Calculated properties

[HSE06 on r²SCAN geometries] amorphous indium gallium zinc oxide with an atomic ratio of In:Ga:Zn = 3:1:2, Zn atom (bonded to 5 O; 3.35 Å from the defect) at interstitial H (charge -1; as H on metal; nearest metals Zn at 1.7 Å, In at 1.9 Å, In at 2.8 Å, Zn at 3.0 Å and Zn at 3.2 Å) (remark: such values missed their lab check; a learned potential made the glass; usually not the lowest form at this charge; includes a lasting rearrangement of the glass): ⁶⁷Zn quadrupole coupling constant (C_Q) = 26.1 MHz
[rev-vdW-DF2] H-terminated Si(001)-(2×1), band of the Si-H stretch of SiH2 bonded to two Si (4 modes per cell) at the reacting site before the step H* + H* → H2(g) (with one atom from each of two neighbouring top atoms that aren't dimerised (SiH-H and SiH-H); each site atom also has an outer H), 2.4 nm² cell (remark: not checked against measurements): IR band intensity per simulation cell (electric field along the surface normal) = 24 km/mol
[r2SCAN] amorphous InZnO_x (In/Zn = 1/1), O atom (bonded to 2 In and 1 Zn; to 3 In and 1 Zn without the defect; 3.91 Å from the defect) at an O vacancy (charge +2; the missing O was bonded to 3 In and 1 Zn; nearest metals In at 2.1 Å, Zn at 2.5 Å, In at 2.6 Å, In at 2.6 Å and In at 3.5 Å) (remark: such values missed their lab check; a learned potential made the glass; includes a lasting rearrangement of the glass): ¹⁷O quadrupolar coupling constant C_Q = 3.12 MHz, quadrupole asymmetry parameter η = 0.24
[PBE0-D3(BJ)] the gas-phase reaction [CdI2]2 → 2 CdI2 (remark: not checked against measurements): enthalpy change of dissociation at 298 K = 84.6 kJ mol⁻¹, ΔS of reaction at T = 298 K and p = 1 bar = 134 J/(mol K)